DFT results

Crystal & Space group & System & Method & Surface energy [J/m²] \\
\hline
(001) PtNiCa$_{2}$O$_{6}$ surface & C2/m & half a layer of Ni termination above O & r2SCAN & 1.4 \\
(100) PtSrGe surface & P2$_{1}$3 & Pt termination above Sr & r2SCAN & 1.1 \\
(001) CuYS$_{2}$ surface & P2$_{1}$2$_{1}$2$_{1}$ & S termination above YCu & r2SCAN & 0.6 \\
(100) SnAg$_{3}$P$_{7}$ surface & P2$_{1}$/m & Ag$_{2}$Sn termination above 3 P & r2SCAN & 0.6 \\
chalcopyrite ZnSnAs2 & I-42d & (110) surface, ending in As over ZnSn & r²SCAN+rVV10 & 0.8 \\
(001) Rb$_{4}$B$_{9}$S$_{9}$ surface & P$\bar{1}$ & Rb termination above S & r2SCAN & 0.2 \\
BaLa2PtO5 & P4/mbm & (110) surface, ending in half a plane of Ba2O2 over La & r2SCAN & 1.2 \\
BaBi2O4 & C2/m & (201) surface, ending in Bi over O & r²SCAN+rVV10 & 0.3 \\
TaIr & Pmma & (101) surface, ending in Ir over Ta & r2SCAN & 2.9 \\
(010) VAgSrO$_{4}$ surface & P2$_{1}$/m & O termination above SrAgVO$_{2}$ & r2SCAN & 0.4 \\
(10$\bar{1}$0) Cu$_{4}$Zr$_{3}$Ge$_{2}$ surface & P$\bar{6}$2m & Zr termination above Ge & r2SCAN & 2.0 \\
GdSi & Pnma & (100) surface, ending in Gd over Si & r2SCAN & 1.7 \\